Task: estimate the r2SCAN+rVV10 result for H2O adsorbed on bare monoclinic HfO2(001) (coverage 0.95 per nm², intact) (remark: the surface is metastable, as it has a lower form; at best metastable, as a reacted form is lower in r2SCAN+rVV10).
Answer: shortest bond length between an O atom of the adsorbate and an Hf atom of the surface 2.30 angstrom, d_min(H···O) of O-H···O hydrogen bonds, adsorbate H to acceptor 1.68 angstrom and largest O-H bond length change upon adsorption 0.051 angstrom

Task: estimate the PBE0-D3(BJ)//ωB97X-D3(BJ) result for the gas-phase dissociative electron attachment e⁻ + ZnMe(NSi2H6) → Zn(NSi2H6)⁻ + CH3 (remark: not checked against measurements).
Answer: thermochemical threshold E_th(0 K) 1.11 eV

Task: estimate the r2SCAN+rVV10 result for a surface Co atom (bonded to 7 Si, and to Cl of the adsorbate; 0.5 Å below the adsorbate-free surface's top heavy atom) beside reacted SiH3Cl (split into SiH3 (on Co and Si) and Cl (on Co and Si)) on adsorbate-free (111) surface of CoSi₂ with Si/Co/Si as its top three atomic layers (coverage = 0.91/nm2) (remark: other products may be lower).
Answer: minimum Co–Si bond length 2.28 angstrom, longest Co–Si bond length 2.38 angstrom and bond length between surface Co and adsorbate Cl 2.38 angstrom

Q: What does rev-vdW-DF2 give for the reaction SiHF* → SiF* + H* on Si-terminated PtSi(011) (axes b < a < c) (remark: not checked against measurements)?
A: The energy change of the surface reaction, each species adsorbed on its own is -0.43 eV.

Q: What does r2SCAN+rVV10 give for hexafluoroacetylacetone (enol) adsorbed on bare bixbyite Y2O3(111) (molecularly adsorbed at 0.52 per nm²) (remark: at best metastable, as a reacted form is lower in r2SCAN+rVV10)?
A: The sum of the net atomic Bader charges over the adsorbate is -0.40 e and the adsorption-induced change in vacuum level, ΔE_vac is 0.03 eV.

Task: estimate the r2SCAN+rVV10//rev-vdW-DF2 result for the reaction Al(CH3)3* → Al(CH3)2* + CH3* on Al/Ni-terminated NiAl(110) precovered with 7.5 CH3 per nm² (0.94 nm² surface supercell) (remark: the same calculation in rev-vdW-DF2 missed its lab check on clean surfaces' barriers; the barrier may be too high, as the path starts above the reactants' lowest state; the saddle has no imaginary mode on a rigid slab).
Answer: activation energy (E_a) relative to the adsorbed reactant state 1.06 eV and E_TS − E(gas-phase reactant) 0.40 eV

Task: estimate the transition-state theory on r2SCAN+rVV10 result for H2O adsorbed on a full inhibitor layer of (dimethylamino)trimethylsilane (bound by SiMe3(NMe2) → SiC5H14N* + ½ H2; 2.0 per nm²) on Mo (110), bare (1.54 nm² surface unit cell) (remark: this method missed its lab check on layers' densities and losses; includes a rearrangement of the surface).
Answer: Arrhenius parameter E_a of molecular desorption at 250 °C 0.32 eV, base-10 logarithm of the Arrhenius A factor for non-dissociative desorption in s⁻¹ at 250 °C 15.6, log10 of the molecular desorption rate constant in s⁻¹ at 150 °C 11.8, log10 of the molecular desorption rate constant in s⁻¹ at 250 °C 12.5 and log10 of the molecular desorption rate constant in s⁻¹ at 350 °C 13.0

Task: estimate the PBE0-D3(BJ) result for the gas-phase reaction WOCl4 + NH3 → WOCl3(NH2) + HCl (remark: not checked against measurements; the barrier from the reactants' complex may be much higher).
Answer: enthalpy of activation, ΔH‡, at T = 298 K for a single step, with separated reactants as the zero of enthalpy 54.5 kJ/mol and ΔS‡ (298 K, 1 bar), one step, relative to separated reactants -143 J/(mol K)

Task: estimate the hybrid DFT (HSE06) result for Pt_Ga in indium gallium zinc oxide (space group R3m, #160) (remark: not converged with the cell's size; spin-orbit coupling matters here, and is left out; less sure for a partly filled d or f shell; a charge may not be stable; the host's gap may be too narrow).
Answer: trap level E_t − E_v (2+/+) 0.02 eV and trap depth E_c − E_t (2+/+) 3.01 eV

Q: What does harmonic transition-state theory on optB88-vdW//rev-vdW-DF2 give for the reaction Rh(chd)* + O* → Rh(cyclo[CH2CHCHCHCHCH])* + OH* on Rh(211) (chd: 1,3-cyclohexadiene) (remark: the same calculation in rev-vdW-DF2 missed its lab check on barriers)?
A: The log10 of the forward rate constant in s⁻¹ at 200 °C, per site at unit coverages is 0.8, the log10 of the forward rate constant in s⁻¹ at 300 °C, per site at unit coverages is 3.0, the log10 of the forward rate constant in s⁻¹ at 400 °C, per site at unit coverages is 4.6 and the 300 °C reverse rate constant per site at unit coverages, log10(k/s⁻¹) is -0.9.

Q: What does DFT (PBEsol) give for polar orthorhombic (Pca21) HfO₂ with 12.5% Ce on the cation sites, the dopants filling adjacent cation planes in turn, normal to the b axis (Hf₂₈Ce₄O₆₄ cell at zero stress, coherent polarization reversal in which polar layers become spacers and vice versa) (remark: the same calculation in r2SCAN+rVV10 missed its lab check; another path to the same state is lower; real films switch at far lower fields)?
A: The homogeneous-switching coercive field from the path's steepest slope, forward is 13.7 MV/cm and the homogeneous-switching coercive field from the path's steepest slope, backward is 13.7 MV/cm.

Q: What does binary-encounter-Bethe (BEB) theory on Hartree-Fock orbitals with an ωB97M-V threshold give for gaseous InHF2 (name: difluorohydridoindium) (remark: not checked against measurements)?
A: The peak total electron-impact ionisation cross-section is 5.87 Å² and the electron energy at the peak of the ionisation cross section is 113 eV.

Task: estimate the rev-vdW-DF2 result for the CH₃OH* ⟶ CH₃O* + H* dissociation on the mixed Ru/Si-terminated (110) facet of RuSi (CsCl type).
Answer: stretched O-H bond length in the TS geometry (bond breaking) 1.31 angstrom, TS imaginary mode frequency with a frozen slab (absolute value) 1225 cm⁻¹, transition-state net Bader charge of the adsorbate -0.43 e and ZPVE correction to the forward barrier height -0.20 eV

Task: estimate the rev-vdW-DF2 result for Mo/N-terminated β-Mo₂N(001) with adsorbed MoOCl.
Answer: shortest bond between an Mo atom of the adsorbate and an Mo atom of the surface 2.63 angstrom, closest Cl(ads)–Mo(surf) contact 2.54 angstrom, closest O(ads)–Mo(surf) contact 2.03 angstrom, intra-adsorbate Mo–Cl bond length 2.39 angstrom and intra-adsorbate Mo–O bond length 1.81 angstrom

Task: estimate the transition-state theory on optB88-vdW//r2SCAN+rVV10 result for the reaction Hf(NMe2)4 → C8H23HfN4* + H* (by C-H scission; Hf(NMe2)4 = tetrakis(dimethylamido)hafnium) at a full inhibitor layer of butylamine (bound by BuNH2 → C4H10N* + ½ H2; 2.5 per nm²) on bare Ru(0001) (1.57 nm² cell, gas at 10 Pa) (remark: not checked against measurements; assumes that the H is carried off; with estimated vibrations).
Answer: log10(r_net / s⁻¹) per site at 150 °C, competing reactions neglected -6.0, log10(r_net / s⁻¹) per site at 250 °C, competing reactions neglected -6.2 and log10(r_net / s⁻¹) per site at 350 °C, competing reactions neglected -6.2

Q: What does ωB97M-V/C-PCM//B3LYP-D4 give for Ga–O bond cleavage in the gallium silicate cluster model [Ga(OH)₃–OSi(OH)₃]⁻ by aqueous HF (extra explicit waters: 3, etchant: 1 M, path: new group binds to the metal first) (remark: this method missed its lab check; the metal has fewer neighbors than in many solids, so may react far more easily than its film; the metal may hold too few waters; ωB97M-V's barriers on metals are below measured ones; forms with a further bridge, which can be much lower, were left out)?
A: The Δ‡G at 25 °C (greatest increase from the reactants or any preceding local minimum) is 55.2 kJ/mol and the log10(k_Eyring/s⁻¹) per bond at 25 °C with 1 mol/L etchant is 3.1.

Q: What does DFT (r2SCAN) give for a Hᵢ-Ti_Si pair in β-silicon nitride (space group P6₃/m, #176) (charge 0, Cs symmetry, local vibrational mode: the highest of 3, mainly a stretch of N-H)?
A: The change in harmonic wavenumber upon deuteration at the defect's H site is -894.7 cm⁻¹, the H/D wavenumber ratio in the harmonic approximation on deuteration of the defect is 1.371 and the harmonic ¹⁴N → ¹⁵N isotope shift for an N atom 1.03 Å from the defect H atom is -6.8 cm⁻¹.

Task: estimate the DFT (r2SCAN) result for wurtzite ZnO with 33.3% Ca on the cation sublattice (unstressed, disorder represented by a single Zn₃₂Ca₁₆O₄₈ quasirandom cell) (remark: not checked against measurements).
Answer: a 3.432 angstrom and c-axis lattice constant 5.226 angstrom

Task: estimate the rev-vdW-DF2 result for an ordered monolayer of the phosphonic acid C6H7O3P (R-PO(OH)2 → RPO3* + H2, R = phenyl) on bare (0001)-oriented cobalt surface (molecules packed at 3.17 per nm², 1 to a cell) (remark: not checked against measurements).
Answer: reaction energy per molecule relative to the uncoated surface and gas-phase molecules (negative = favorable) -1.53 eV, areal reaction energy ΔE/A (uncoated surface and gas as reference, ΔE < 0 favorable) -4.8 eV/nm² and work function of the surface without the monolayer 5.23 eV

Q: What does rev-vdW-DF2 give for the NiSi(111) slab with one Hf atom substituted at the Ni site 4.0 Å below its Ni/Si-terminated surface (b < a < c setting) (remark: this method missed its lab check on pure metals; metastable, as a structure with a displaced host atom lies lower)?
A: The Hf_Ni defect formation energy (μ_Hf from solid Hf, μ_Ni from ferromagnetic bulk Ni) is 1.91 eV.

Task: estimate the CCSD(T)//ωB97X-D3(BJ) result for H⁻ production by DEA to gas-phase GeH₂(OH)₂ with GeH(OH)₂ as the neutral fragment (remark: not checked against measurements).
Answer: thermochemical threshold E_th(0 K) 2.85 eV

Q: What does hybrid DFT (HSE06) give for interstitial O in amorphous In-Ga-Zn oxide (In:Ga:Zn = 1:3:6) (at a site where it rests at charge 0 as a peroxide ion, with O bonded to Ga at 1.93 Å, Ga at 1.95 Å, and O bonded to Zn at 1.97 Å, Zn at 2.05 Å) (remark: a learned potential made the glass; not checked against measurements, and a related check on crystals missed; one site in one model)?
A: The trap level E_t − E_v (0/2-) is 1.66 eV.

Task: estimate the r2SCAN-D4//ωB97X-D3(BJ) result for the splitting of a free FeH₂ molecule into neutral FeH and H fragments (remark: not checked against measurements).
Answer: BDE at 0 K 2.65 eV

Q: What does DFT (r2SCAN) give for an O atom (bonded to 2 In and 2 Zn; 3.59 Å from the defect) at interstitial H (charge -1; as a hydroxyl; nearest metals Zn at 2.6 Å, In at 2.7 Å, In at 2.7 Å, In at 2.8 Å and Zn at 3.0 Å) in amorphous In-Ga-Zn-O (In:Ga:Zn = 2:1:2) (remark: not checked against measurements; a learned potential made the glass; metals trap two of the electrons, and in HSE06 such forms are almost never as stable as charge +1; includes a lasting rearrangement of the glass; without the cell's charged background, about 0.2 eV higher per unit of positive charge; with the core hole its sign may differ)?
A: The initial-state oxygen 1s core-electron binding energy minus its mean value in the film without defects is -0.41 eV and the O 1s binding energy shift in the initial-state approximation, relative to the same atom without the defect is -0.69 eV.